HISS gives the (11-20) surface of BaAgSi [P63/mmc] (8.7 Å film) (remark: doubtful: it includes the strain energy of another functional's geometry) an E_surf of 0.78 J/m^2.
hybrid DFT (HSE06) predicts that a (11-20)-oriented trigonal BaCa4Sr2 surface [P3m1, trigonal] (film 8.0 angstroms in thickness) (remark: doubtful: it includes the strain energy of another functional's geometry) has an E_surf of 0.40 J/m^2.
DFT-PBEsol gives a (101)-oriented rutile O2Sn surface (film 8.0 angstroms in thickness) a calculated E_gap of 0.79 eV. Measurements on bulk O2Sn (rutile, P42/mnm) find a band gap of 3.7 eV (0 K).
DFT (LDA) gives a (100)-oriented monoclinic Ag3Au2Zn6 surface [C2/m, monoclinic] (film 18.7 angstroms in thickness) an electronic DOS in a window of about ±0.2 eV centered on the Fermi energy of 0.292 states/eV per atom.